Relaxed structures from a DFT study of the reaction Si-H + H2S → Si-SH + H2 of one molecule with one Si-H bond in hydrogenated amorphous silicon carbide (SiC:H) with 42% H (modelled as Si40C44H60)

They can include metastable forms, forms that only their symmetry keeps from distorting, and reference structures, such as a clean host or a free molecule. Many lattices were held, and may come from another functional. Learned potentials proposed many of the starting structures, and made any amorphous part.

A cell of the film with the gas or its products, at a minimum along the reaction's path (44 C, 62 H, 1 S and 40 Si atoms), relaxed in r2SCAN+rVV10:
147
Lattice="11.5108 0.0147 0.3365 0.017 11.3964 0.351 0.337 0.3487 11.2962" pbc="T T T"
C 2.81 0.747 0.328
H 0.661 6.451 0.299
H 7.407 1.235 0.381
Si 1.063 1.426 0.491
H 10.433 3.705 0.539
H 2.683 4.194 0.516
H 6.615 8.035 0.543
C 3.705 3.805 0.597
H 8.889 6.185 0.62
C 8.006 0.486 0.947
C 11.11 0.284 1.041
Si 10.337 8.052 0.99
H 5.337 10.135 1.125
Si 9.592 1.452 1.283
H 6.842 5.425 1.466
C 9.41 6.547 1.517
H 3.959 3.745 1.66
Si 1.682 8.892 1.729
H 10.15 5.771 1.763
C 0.983 2.48 2.053
H 1.678 3.328 2.093
C 5.239 10.498 2.155
Si 6.709 0.154 2.31
H 1.912 5.687 2.252
H 4.714 6.677 2.304
Si 3.554 11.409 2.283
H 7.757 4.278 2.432
H 6.707 8.453 2.394
H 6.189 1.547 2.513
H 11.492 2.912 2.541
C 7.144 5.189 2.497
C 11.233 8.873 2.462
H 9.608 1.923 2.699
Si 2.32 7.03 2.738
H 8.292 8.982 2.812
Si 11.014 10.649 2.903
Si 8.283 6.631 2.962
C 2.757 9.846 2.954
H 3.76 2.243 3.115
H 6.242 4.95 3.053
C 4.19 7.183 3.13
C 7.477 8.315 3.158
Si 4.427 9.101 3.235
C 3.338 1.249 3.304
H 9.634 10.807 3.412
Si 1.489 1.443 3.583
H 11.427 4.973 3.83
C 0.639 11.144 4.05
H 3.832 0.859 4.202
C 1.239 7.71 4.216
Si 10.882 8.073 4.231
H 4.125 4.783 4.327
H 1.901 5.053 4.341
C 7.287 11.016 4.385
C 9.391 6.634 4.474
Si 1.806 9.672 4.524
H 8.321 11.332 4.524
H 6.661 0.234 4.716
H 0.653 3.411 4.681
Si 4.524 6.175 4.718
Si 6.927 9.204 4.748
H 8.581 3.694 4.766
H 10.048 2.752 5.034
H 6.473 4.769 4.974
Si 10.478 5.238 4.953
C 5.079 9.251 4.972
H 9.789 0.416 5.105
C 1.242 2.588 5.098
H 2.242 3.026 5.242
Si 1.609 6.196 5.231
C 9.525 3.667 5.328
C 6.286 5.76 5.406
H 4.814 8.285 5.433
H 4.525 0.339 5.842
Si 7.996 6.575 5.827
C 10.598 9.146 5.795
Si 11.01 11.022 5.792
C 3.211 6.595 6.098
C 7.577 8.315 6.296
H 5.979 5.518 6.438
C 11.496 5.915 6.433
C 2.526 9.802 6.42
Si 4.405 10.262 6.384
H 8.27 11.474 6.555
Si 0.599 2.114 6.813
H 3.441 5.86 6.885
Si 9.084 9.145 6.921
Si 11.408 7.78 7.016
Si 2.338 8.03 7.038
C 11.548 0.329 7.093
Si 9.205 3.776 7.157
C 8.464 5.53 7.397
C 8.484 10.894 7.456
H 8.155 2.8 7.574
Si 0.294 4.901 7.636
H 5.406 7.145 7.555
H 1.747 4.565 7.719
H 7.446 5.245 7.719
Si 6.401 8.222 7.758
C 5.508 9.855 7.895
Si 1.536 10.762 7.884
H 3.795 0.391 7.955
H 6.404 1.047 7.981
C 10.818 3.335 8.047
C 10.019 8.084 8.248
C 2.851 0.283 8.504
H 4.529 2.829 8.468
Si 6.897 11.031 8.457
Si 9.983 11.393 8.45
Si 2.183 2.039 8.612
Si 8.904 6.715 8.797
C 2.734 7.777 8.847
H 4.873 9.817 8.791
H 2.578 6.703 9.033
H 3.8 7.96 9.026
C 3.69 3.024 9.148
H 3.526 4.109 9.158
H 11.575 5.768 9.163
C 7.352 7.651 9.304
C 0.654 10.042 9.441
H 7.116 3.023 9.502
Si 10.421 9.425 9.474
C 9.935 0.886 9.706
Si 10.701 2.606 9.816
H 6.652 6.943 9.774
C 0.926 2.009 9.961
S 6.963 4.255 10.015
H 9.447 5.984 9.968
Si 1.702 8.681 10.123
C 7.254 10.648 10.234
H 11.496 6.971 10.512
H 4.806 11.024 10.494
Si 3.352 11.174 10.634
Si 7.721 8.889 10.668
H 6.397 11.017 10.799
Si 11.599 11.686 10.803
Si 4.168 2.542 10.933
C 0.515 7.54 10.941
H 5.555 1.989 10.981
C 9.512 9.394 11.14
Si 8.805 11.218 11.083
H 6.761 3.789 11.258
C 2.787 9.531 11.336
C 10.059 3.323 11.428
H 9.084 3.813 11.369
H 4.692 4.898 11.424
H 3.717 8.951 11.494

A cell of the film with the gas or its products, at a minimum along the reaction's path (44 C, 62 H, 1 S and 40 Si atoms), relaxed in r2SCAN+rVV10:
147
Lattice="11.5108 0.0147 0.3365 0.017 11.3964 0.351 0.337 0.3487 11.2962" pbc="T T T"
C 2.865 0.87 0.335
H 7.414 1.162 0.435
H 0.75 6.482 0.357
Si 1.063 1.448 0.514
S 5.469 2.927 0.5
H 10.247 3.755 0.51
H 6.659 7.992 0.577
H 8.992 6.15 0.659
C 8.04 0.424 0.984
Si 10.394 8.047 1.021
C 11.141 0.282 1.053
H 2.768 4.454 1.06
H 5.393 10.171 1.164
Si 9.594 1.431 1.283
H 6.963 5.387 1.464
C 9.492 6.534 1.558
H 10.244 5.777 1.83
Si 1.724 8.942 1.752
Si 3.585 0.081 1.952
C 0.955 2.476 2.092
H 1.626 3.339 2.143
C 5.277 10.533 2.192
H 1.899 5.743 2.298
H 4.731 6.705 2.312
Si 6.78 0.122 2.378
H 6.704 8.391 2.436
H 7.8 4.25 2.499
C 7.213 5.179 2.514
C 11.267 8.889 2.494
H 11.454 2.882 2.587
H 6.315 1.511 2.659
H 9.614 1.932 2.687
Si 2.346 7.075 2.765
H 8.283 8.976 2.815
Si 11.045 10.662 2.928
H 6.277 4.972 3.024
Si 8.338 6.618 2.985
C 2.793 9.9 2.976
H 3.741 2.322 3.094
C 4.216 7.21 3.146
C 7.499 8.284 3.182
C 3.359 1.315 3.317
Si 4.457 9.133 3.256
H 9.667 10.833 3.431
Si 1.502 1.452 3.61
H 11.496 5.025 3.834
C 0.662 11.149 4.084
H 3.875 0.963 4.219
C 1.279 7.733 4.25
H 4.141 4.801 4.32
Si 10.916 8.081 4.265
H 1.946 5.071 4.353
C 7.35 10.951 4.442
C 9.429 6.632 4.509
Si 1.843 9.692 4.551
H 8.39 11.246 4.577
H 0.709 3.435 4.712
H 8.661 3.697 4.719
Si 4.555 6.182 4.724
H 6.74 0.183 4.773
Si 6.956 9.156 4.786
H 6.492 4.756 4.945
H 10.127 2.759 5.002
Si 10.537 5.249 4.957
C 5.107 9.243 4.997
H 9.808 0.407 5.143
C 1.269 2.592 5.125
H 2.278 3 5.289
C 9.598 3.672 5.292
Si 1.651 6.205 5.254
C 6.312 5.736 5.404
H 4.811 8.279 5.443
C 10.621 9.136 5.837
Si 11.03 11.011 5.823
H 4.576 0.326 5.874
Si 8.019 6.535 5.854
C 3.25 6.601 6.121
C 7.598 8.268 6.337
H 6.002 5.469 6.429
C 2.558 9.805 6.445
Si 4.442 10.249 6.414
C 11.542 5.906 6.455
H 8.295 11.427 6.59
Si 0.604 2.102 6.822
H 3.481 5.859 6.904
Si 11.441 7.764 7.049
Si 9.105 9.105 6.96
C 11.571 0.316 7.118
Si 9.231 3.736 7.114
Si 2.375 8.033 7.068
H 8.191 2.721 7.421
C 8.474 5.471 7.418
C 8.508 10.849 7.491
H 5.428 7.089 7.585
Si 0.292 4.885 7.665
H 1.745 4.568 7.82
H 7.468 5.168 7.767
Si 6.416 8.173 7.792
C 5.528 9.809 7.927
Si 1.562 10.754 7.906
H 3.807 0.393 7.953
H 6.415 0.988 7.985
C 10.824 3.309 8.045
C 10.045 8.03 8.287
C 2.869 0.29 8.513
H 4.628 2.447 8.525
Si 6.92 10.985 8.485
Si 10.011 11.354 8.475
Si 2.201 2.043 8.588
H 3.838 4.02 8.777
Si 8.918 6.657 8.818
H 4.889 9.785 8.822
C 2.78 7.783 8.878
C 3.802 2.955 9.036
H 3.854 7.93 9.047
H 2.588 6.715 9.063
H 7.69 2.591 9.243
H 11.512 5.742 9.188
C 7.37 7.592 9.337
Si 10.461 9.386 9.499
C 0.69 10.028 9.461
C 9.967 0.844 9.729
Si 10.7 2.577 9.814
H 6.682 6.875 9.819
H 7.278 2.728 9.852
C 0.948 2.019 9.966
H 9.386 5.882 10.001
Si 1.775 8.712 10.161
C 7.285 10.597 10.26
H 4.86 11.141 10.5
H 11.613 6.977 10.55
Si 3.405 11.268 10.649
H 3.517 5.242 10.707
Si 7.759 8.84 10.696
H 6.426 10.953 10.828
Si 11.635 11.672 10.816
Si 3.874 2.879 10.92
H 5.977 4.366 11.024
H 1.932 4.539 11.043
C 0.602 7.56 10.991
Si 8.832 11.176 11.112
C 9.55 9.356 11.161
H 8.948 3.658 11.293
C 2.991 4.495 11.318
C 9.977 3.289 11.391
C 2.843 9.617 11.363
H 3.783 9.058 11.543

A cell of the film after the reaction, with the volatile product taken out (44 C, 60 H, 1 S and 40 Si atoms), relaxed in r2SCAN+rVV10:
145
Lattice="11.5108 0.0147 0.3365 0.017 11.3964 0.351 0.337 0.3487 11.2962" pbc="T T T"
C 2.905 0.883 0.302
H 0.727 6.487 0.339
H 2.395 4.38 0.393
H 7.454 1.146 0.474
Si 1.095 1.477 0.492
H 10.221 3.769 0.523
C 3.438 4.058 0.479
H 6.649 8.008 0.587
H 8.97 6.158 0.656
C 8.075 0.4 1.019
Si 10.37 8.055 1.018
C 11.171 0.302 1.059
H 5.373 10.175 1.161
Si 9.612 1.434 1.304
H 6.928 5.361 1.438
H 3.702 4.035 1.541
C 9.461 6.546 1.558
Si 1.703 8.957 1.74
H 10.21 5.789 1.841
Si 3.583 0.092 1.937
C 0.987 2.511 2.066
H 1.67 3.366 2.125
C 5.266 10.538 2.19
H 1.889 5.75 2.26
H 4.71 6.723 2.311
Si 6.766 0.142 2.366
H 6.694 8.442 2.429
H 11.489 2.929 2.543
H 7.747 4.257 2.524
C 7.162 5.187 2.499
C 11.243 8.902 2.486
H 6.292 1.547 2.577
H 9.641 1.941 2.707
Si 2.321 7.083 2.748
H 8.278 8.988 2.83
Si 11.038 10.676 2.925
H 6.221 5.004 3.01
Si 8.293 6.63 2.976
C 2.772 9.916 2.962
H 3.746 2.321 3.124
C 4.188 7.224 3.142
C 7.476 8.309 3.182
C 3.349 1.316 3.317
Si 4.434 9.145 3.252
H 9.659 10.86 3.423
Si 1.49 1.472 3.6
H 11.403 4.958 3.856
C 0.645 11.168 4.082
H 3.855 0.937 4.214
C 1.249 7.743 4.234
H 4.108 4.814 4.311
H 1.89 5.081 4.334
Si 10.886 8.091 4.254
C 7.312 10.988 4.442
C 9.381 6.635 4.504
Si 1.822 9.708 4.539
H 8.353 11.284 4.58
H 0.629 3.43 4.684
Si 4.517 6.198 4.722
H 6.697 0.214 4.774
H 8.556 3.707 4.784
Si 6.929 9.186 4.783
H 6.462 4.783 4.936
Si 10.46 5.237 4.98
C 5.08 9.26 4.996
H 9.783 0.42 5.132
C 1.217 2.612 5.111
H 10.012 2.754 5.062
Si 1.605 6.213 5.24
H 2.21 3.059 5.273
C 9.491 3.67 5.359
C 6.274 5.756 5.405
H 4.792 8.294 5.443
C 10.592 9.153 5.824
Si 11.005 11.028 5.815
H 4.546 0.342 5.869
Si 7.979 6.562 5.856
C 3.206 6.606 6.111
C 7.569 8.299 6.334
H 5.963 5.476 6.426
C 11.492 5.922 6.444
C 2.533 9.818 6.442
Si 4.415 10.266 6.412
H 8.265 11.457 6.596
Si 0.555 2.126 6.815
H 3.439 5.866 6.894
Si 11.406 7.78 7.036
Si 9.079 9.13 6.953
C 11.54 0.334 7.112
Si 2.338 8.043 7.059
Si 9.156 3.765 7.188
C 8.427 5.517 7.433
C 8.483 10.876 7.495
H 8.11 2.8 7.638
H 5.399 7.121 7.578
Si 0.252 4.907 7.653
H 1.702 4.587 7.757
H 7.419 5.232 7.79
Si 6.39 8.2 7.793
H 3.786 0.461 7.933
C 5.503 9.838 7.929
Si 1.543 10.785 7.898
H 6.399 1.013 8.02
C 10.779 3.335 8.06
C 10.02 8.059 8.279
H 4.445 2.931 8.395
C 2.851 0.346 8.498
Si 6.902 10.998 8.499
Si 9.988 11.375 8.479
Si 2.132 2.082 8.586
Si 8.889 6.695 8.823
H 4.861 9.809 8.821
C 2.751 7.794 8.868
H 3.401 4.218 9.011
H 3.823 7.953 9.031
C 3.596 3.139 9.058
H 2.572 6.725 9.062
H 11.504 5.769 9.179
C 7.34 7.623 9.34
Si 10.444 9.408 9.493
C 0.675 10.054 9.453
C 9.941 0.861 9.737
H 6.387 2.028 9.74
Si 10.668 2.597 9.829
H 6.663 6.893 9.816
C 0.913 2.041 9.969
H 9.37 5.923 10.003
Si 1.747 8.725 10.15
C 7.27 10.618 10.276
H 11.58 6.995 10.539
H 4.842 11.105 10.458
Si 3.394 11.273 10.624
Si 7.739 8.857 10.701
S 6.241 2.845 10.803
H 6.414 10.972 10.85
Si 11.618 11.696 10.822
Si 4.085 2.802 10.859
C 0.575 7.57 10.981
Si 8.828 11.179 11.127
C 9.537 9.363 11.153
H 8.919 3.651 11.332
H 4.397 5.168 11.288
C 2.818 9.629 11.348
C 9.954 3.296 11.413
H 3.757 9.069 11.529

A cell of the film with the gas or its products, at a minimum along the reaction's path (44 C, 62 H, 1 S and 40 Si atoms), relaxed in r2SCAN+rVV10:
147
Lattice="11.5108 0.0147 0.3365 0.017 11.3964 0.351 0.337 0.3487 11.2962" pbc="T T T"
C 2.825 0.749 0.295
H 0.672 6.46 0.265
H 7.418 1.258 0.362
Si 1.082 1.435 0.458
H 10.447 3.715 0.502
H 2.798 4.209 0.5
H 6.629 8.044 0.509
C 3.804 3.779 0.571
H 8.893 6.203 0.581
C 8.018 0.499 0.914
C 11.127 0.295 1.008
Si 10.349 8.061 0.957
H 5.355 10.138 1.093
Si 9.607 1.456 1.253
H 6.877 5.382 1.442
C 9.419 6.558 1.478
H 4.066 3.693 1.629
H 10.157 5.777 1.719
Si 1.696 8.896 1.697
C 1.01 2.492 2.017
H 1.714 3.332 2.052
C 5.254 10.502 2.122
H 1.931 5.691 2.218
Si 6.722 0.163 2.278
H 4.732 6.68 2.274
Si 3.57 11.412 2.25
H 6.718 8.457 2.362
C 11.248 8.881 2.429
H 6.198 1.551 2.486
H 11.523 2.934 2.503
H 7.775 4.271 2.453
C 7.168 5.187 2.483
H 9.629 1.938 2.666
Si 2.337 7.035 2.706
H 8.303 8.989 2.777
Si 8.297 6.637 2.927
C 2.772 9.85 2.921
Si 11.03 10.657 2.87
H 6.258 4.965 3.034
H 3.783 2.242 3.088
C 4.207 7.188 3.098
C 7.491 8.32 3.125
Si 4.443 9.106 3.202
C 3.355 1.25 3.273
H 9.65 10.816 3.378
Si 1.507 1.451 3.549
H 11.454 4.992 3.792
C 0.655 11.153 4.016
H 3.846 0.855 4.17
C 1.255 7.718 4.184
Si 10.896 8.081 4.198
H 4.142 4.789 4.3
H 1.922 5.062 4.309
C 9.412 6.647 4.436
C 7.302 11.021 4.352
Si 1.822 9.679 4.49
H 8.337 11.336 4.489
H 0.68 3.423 4.65
H 6.679 0.24 4.685
H 8.61 3.701 4.718
Si 4.542 6.182 4.687
Si 6.942 9.21 4.715
Si 10.501 5.252 4.912
C 5.094 9.257 4.939
H 10.08 2.764 4.987
H 6.489 4.775 4.95
H 9.805 0.425 5.072
C 1.263 2.596 5.066
H 2.265 3.029 5.212
Si 1.627 6.205 5.198
C 9.553 3.677 5.28
C 6.304 5.769 5.375
H 4.83 8.291 5.4
H 4.542 0.345 5.813
Si 8.018 6.583 5.789
C 10.614 9.155 5.762
Si 11.026 11.03 5.758
C 3.228 6.605 6.066
C 7.593 8.32 6.263
H 6.003 5.538 6.411
C 11.514 5.924 6.398
C 2.541 9.811 6.388
Si 4.421 10.267 6.352
H 8.286 11.481 6.52
Si 0.615 2.122 6.779
H 3.455 5.869 6.854
Si 9.099 9.152 6.888
Si 11.424 7.789 6.983
Si 2.353 8.039 7.005
C 11.564 0.338 7.059
Si 9.226 3.788 7.107
C 8.492 5.541 7.347
C 8.499 10.901 7.422
H 8.177 2.805 7.513
H 5.421 7.148 7.526
Si 0.309 4.91 7.601
H 1.762 4.573 7.687
H 7.488 5.244 7.694
Si 6.418 8.226 7.726
H 3.81 0.398 7.925
H 6.416 1.053 7.943
C 5.523 9.858 7.862
Si 1.55 10.77 7.851
C 10.834 3.344 8.011
C 10.035 8.091 8.218
H 4.523 2.828 8.408
Si 6.912 11.038 8.421
Si 9.997 11.402 8.416
C 2.865 0.291 8.474
Si 2.196 2.045 8.582
Si 8.919 6.716 8.758
C 2.747 7.786 8.814
H 4.889 9.822 8.759
H 2.591 6.712 9
H 3.812 7.973 8.996
C 3.71 3.031 9.12
H 3.525 4.113 9.127
H 11.591 5.775 9.13
C 7.37 7.653 9.272
H 5.977 4.085 9.387
Si 10.434 9.434 9.441
C 0.668 10.053 9.409
H 7.629 3.095 9.506
C 9.947 0.898 9.672
H 6.68 6.936 9.745
Si 10.715 2.616 9.78
C 0.939 2.022 9.93
H 9.461 5.979 9.927
S 7.094 4.158 10.134
Si 1.712 8.688 10.09
C 7.267 10.655 10.198
H 11.504 6.978 10.479
H 4.818 11.016 10.461
Si 7.736 8.896 10.633
Si 3.365 11.174 10.603
H 6.41 11.025 10.762
Si 11.611 11.696 10.771
H 5.584 1.94 10.896
Si 4.214 2.519 10.901
C 0.525 7.547 10.906
C 9.525 9.406 11.107
Si 8.814 11.23 11.051
C 2.798 9.533 11.304
C 10.07 3.333 11.395
H 9.092 3.823 11.398
H 4.826 4.854 11.419
H 3.728 8.952 11.46

A cell of the film with the gas or its products, at a minimum along the reaction's path (44 C, 62 H, 1 S and 40 Si atoms), relaxed in r2SCAN+rVV10:
147
Lattice="11.5108 0.0147 0.3365 0.017 11.3964 0.351 0.337 0.3487 11.2962" pbc="T T T"
C 2.901 0.797 0.343
H 0.684 6.494 0.334
H 7.448 1.278 0.43
Si 1.139 1.475 0.51
C 4.148 3.767 0.621
H 10.283 3.821 0.552
H 6.646 8.083 0.601
H 3.211 4.332 0.664
H 8.942 6.219 0.655
C 8.044 0.519 0.985
Si 10.364 8.099 1.028
C 11.171 0.34 1.075
H 5.368 10.157 1.16
Si 9.628 1.493 1.312
H 6.985 5.335 1.466
H 4.504 3.604 1.643
C 9.45 6.588 1.555
H 10.199 5.823 1.81
Si 1.705 8.932 1.761
C 1.08 2.536 2.064
H 1.82 3.348 2.096
H 0.096 3.001 2.194
C 5.275 10.517 2.191
Si 6.745 0.176 2.344
H 1.927 5.722 2.27
H 4.729 6.7 2.331
Si 3.601 11.442 2.314
H 6.734 8.48 2.44
H 6.213 1.563 2.547
C 7.194 5.196 2.535
C 11.257 8.921 2.501
H 7.777 4.267 2.607
H 9.665 1.985 2.722
Si 2.337 7.064 2.765
H 8.319 9.006 2.857
Si 11.049 10.699 2.934
H 6.24 5.03 3.028
Si 8.312 6.655 2.992
C 2.784 9.883 2.984
H 3.803 2.266 3.168
C 4.207 7.207 3.159
C 7.505 8.337 3.203
C 3.378 1.272 3.349
Si 4.452 9.125 3.266
H 9.666 10.872 3.431
Si 1.528 1.482 3.612
H 11.391 4.903 3.909
C 0.665 11.186 4.086
H 3.866 0.868 4.246
C 1.259 7.744 4.247
Si 10.903 8.106 4.267
H 4.154 4.807 4.37
H 1.903 5.088 4.362
C 7.312 11.039 4.422
C 9.42 6.661 4.508
Si 1.831 9.709 4.555
H 8.347 11.351 4.569
H 6.684 0.257 4.749
H 0.62 3.417 4.696
Si 4.549 6.205 4.75
Si 6.948 9.231 4.79
H 8.516 3.743 4.916
H 6.524 4.832 4.929
H 5.608 2.593 5.04
Si 10.466 5.247 5.029
C 5.1 9.265 5.004
H 9.805 0.442 5.146
C 1.25 2.629 5.12
H 9.967 2.765 5.173
H 2.23 3.113 5.248
Si 1.624 6.229 5.26
C 6.325 5.792 5.415
C 9.465 3.692 5.466
H 4.848 8.293 5.456
H 6.086 2.414 5.585
C 10.617 9.179 5.837
Si 11.034 11.057 5.829
H 4.568 0.325 5.915
Si 8.024 6.629 5.852
C 3.23 6.623 6.127
C 7.593 8.348 6.341
H 6.027 5.488 6.433
Si 4.425 10.25 6.431
C 11.517 5.945 6.476
C 2.54 9.827 6.453
H 8.272 11.504 6.604
Si 0.626 2.154 6.842
H 3.458 5.886 6.914
Si 9.099 9.18 6.97
C 11.567 0.37 7.128
Si 11.429 7.813 7.056
Si 2.354 8.057 7.072
Si 9.234 3.899 7.297
C 8.503 5.641 7.431
C 8.481 10.924 7.507
H 5.488 7.05 7.61
H 1.796 4.606 7.749
Si 0.345 4.945 7.683
H 6.714 3.32 7.832
H 7.496 5.356 7.784
Si 6.42 8.185 7.807
H 6.161 0.901 7.95
C 5.497 9.778 7.938
Si 1.562 10.802 7.916
H 3.832 0.425 7.975
C 10.865 3.385 8.1
C 10.058 8.126 8.305
S 7.792 2.762 8.413
C 2.887 0.326 8.529
H 4.53 2.994 8.46
Si 6.861 10.998 8.486
Si 9.996 11.431 8.489
Si 2.224 2.084 8.636
Si 8.938 6.773 8.85
H 4.865 9.761 8.837
C 2.747 7.794 8.88
H 2.562 6.724 9.063
H 3.818 7.948 9.058
C 3.709 3.103 9.181
H 3.472 4.173 9.25
H 11.632 5.812 9.211
C 7.379 7.671 9.373
Si 10.454 9.474 9.516
C 0.691 10.082 9.476
C 9.989 0.916 9.748
Si 10.744 2.643 9.86
H 6.713 6.934 9.853
C 0.974 2.054 9.993
H 9.432 5.962 9.997
Si 1.731 8.717 10.156
C 7.274 10.687 10.268
Si 11.63 0.328 10.488
H 4.842 11.004 10.5
H 11.518 7.017 10.551
Si 7.744 8.93 10.719
Si 3.398 11.205 10.656
H 5.685 1.96 10.769
H 6.432 11.063 10.848
Si 4.316 2.545 10.909
C 0.54 7.585 10.978
Si 8.832 11.262 11.112
C 9.538 9.437 11.177
H 8.988 3.723 11.312
C 10.015 3.355 11.431
H 5.225 4.747 11.407
C 2.813 9.571 11.369
H 3.743 8.995 11.536

A cell of the film after the reaction, with the volatile product taken out (44 C, 60 H, 1 S and 40 Si atoms), relaxed in r2SCAN+rVV10:
145
Lattice="11.5108 0.0147 0.3365 0.017 11.3964 0.351 0.337 0.3487 11.2962" pbc="T T T"
C 2.899 0.8 0.347
H 0.689 6.495 0.338
H 7.443 1.272 0.431
Si 1.136 1.477 0.512
H 10.266 3.825 0.547
C 4.15 3.769 0.628
H 6.651 8.071 0.604
H 3.213 4.336 0.673
H 8.946 6.219 0.656
C 8.041 0.516 0.988
Si 10.367 8.099 1.03
C 11.168 0.342 1.077
H 5.368 10.163 1.164
Si 9.624 1.494 1.311
H 6.978 5.355 1.463
H 4.507 3.605 1.649
C 9.453 6.589 1.557
H 10.201 5.823 1.814
Si 1.706 8.936 1.764
C 1.077 2.538 2.066
H 1.816 3.351 2.098
H 0.092 3.003 2.197
C 5.275 10.522 2.196
Si 6.745 0.178 2.35
H 1.929 5.726 2.272
H 4.729 6.706 2.331
Si 3.6 11.447 2.319
H 6.735 8.486 2.442
C 7.192 5.207 2.531
C 11.258 8.924 2.502
H 6.218 1.567 2.556
H 7.775 4.277 2.592
H 9.661 1.99 2.72
Si 2.339 7.068 2.768
H 8.32 9.012 2.86
Si 11.048 10.702 2.937
H 6.24 5.037 3.026
Si 8.314 6.66 2.992
C 2.784 9.887 2.987
H 3.805 2.269 3.179
C 4.209 7.211 3.16
C 7.507 8.342 3.204
Si 4.451 9.13 3.269
C 3.377 1.275 3.355
H 9.665 10.873 3.434
Si 1.527 1.485 3.615
H 11.403 4.92 3.901
C 0.663 11.189 4.089
C 1.26 7.747 4.249
H 3.863 0.869 4.25
Si 10.903 8.11 4.269
H 4.147 4.81 4.366
H 1.907 5.092 4.363
C 7.313 11.04 4.428
C 9.421 6.664 4.507
Si 1.831 9.713 4.557
H 8.349 11.35 4.573
H 0.613 3.418 4.698
Si 4.548 6.204 4.749
H 6.688 0.262 4.757
Si 6.948 9.231 4.793
H 8.527 3.746 4.904
H 6.518 4.817 4.934
Si 10.474 5.253 5.021
C 5.101 9.267 5.007
C 1.246 2.631 5.122
H 9.802 0.442 5.151
H 9.978 2.769 5.16
H 2.224 3.12 5.249
Si 1.627 6.232 5.262
C 6.324 5.782 5.416
C 9.478 3.697 5.451
H 4.846 8.295 5.459
C 10.615 9.18 5.839
Si 11.032 11.058 5.832
H 4.583 0.329 5.92
Si 8.025 6.624 5.851
C 3.232 6.626 6.128
C 7.592 8.342 6.342
H 6.025 5.491 6.437
Si 4.428 10.252 6.435
C 11.518 5.947 6.475
C 2.542 9.832 6.455
H 8.268 11.497 6.611
Si 0.625 2.154 6.844
H 3.46 5.89 6.916
Si 9.098 9.175 6.972
C 11.565 0.371 7.131
Si 11.431 7.814 7.057
Si 2.356 8.06 7.073
Si 9.242 3.898 7.282
C 8.507 5.636 7.428
C 8.478 10.916 7.513
H 6.733 3.219 7.648
H 5.488 7.043 7.615
H 1.796 4.605 7.744
Si 0.346 4.945 7.682
H 7.503 5.346 7.783
Si 6.42 8.179 7.81
C 5.497 9.771 7.942
Si 1.562 10.804 7.92
H 3.831 0.426 7.98
H 6.15 0.888 7.97
C 10.864 3.386 8.1
S 7.783 2.731 8.334
C 10.06 8.122 8.306
C 2.887 0.329 8.532
H 4.527 3.016 8.472
Si 6.86 10.989 8.494
Si 9.993 11.429 8.491
Si 2.223 2.086 8.639
Si 8.94 6.768 8.848
H 4.863 9.755 8.84
C 2.748 7.795 8.881
H 2.561 6.726 9.063
H 3.819 7.947 9.06
C 3.701 3.111 9.189
H 11.637 5.814 9.209
H 3.455 4.179 9.265
C 7.382 7.664 9.374
Si 10.456 9.472 9.517
C 0.691 10.083 9.478
C 9.985 0.914 9.75
Si 10.74 2.642 9.859
H 6.717 6.926 9.854
C 0.97 2.055 9.994
H 9.435 5.955 9.995
Si 1.734 8.718 10.158
C 7.274 10.678 10.274
Si 11.628 0.328 10.49
H 4.841 11.011 10.503
H 11.522 7.017 10.555
Si 7.748 8.922 10.722
Si 3.397 11.208 10.66
H 5.68 1.962 10.769
Si 4.313 2.549 10.914
H 6.429 11.052 10.853
C 0.544 7.585 10.981
Si 8.831 11.257 11.116
C 9.54 9.434 11.179
H 8.975 3.715 11.305
C 10.005 3.354 11.426
H 5.227 4.748 11.413
C 2.814 9.574 11.371
H 3.745 8.999 11.539
